First-principles data

1. H2O on the hfac-covered Ru(0001) surface (1.3 hfac nm⁻²), 1.59 nm² cell, hfac: hexafluoroacetylacetonate: RPBE//rev-vdW-DF2 (remark: the same calculation in rev-vdW-DF2 missed its lab check on clean surfaces; the clean surface's cell may differ in width) weakening of adsorption relative to the clean surface (positive if weaker) -0.39 eV